O3 V1 Yb1 (No. 62) was studied in PBEsol (remark: doubtful), where its N(E) within ~0.4 eV of EF equals 1.956 states/eV per atom and its largest local magnetic moment (spin contribution) equals 0.956 μ_B. Measurements on it find an ordered moment of 1.2 μB (distorted perovskite, for V, 4.2 K, neutron diffraction).
Within MACE-MPA-0 (machine-learned potential), a neutral O vacancy in Cs3OsO4 (I4/mmm) (32-atom cell, from the pure elements) is found to have a formation enthalpy of 2.69 eV.